PET-OMat-S (machine-learned potential) run on tetragonal Ta4WMn5 [P4/mmm, #123] finished: lowest optical-branch frequency at the BZ center (negative for an imaginary mode) = 54.31 cm^-1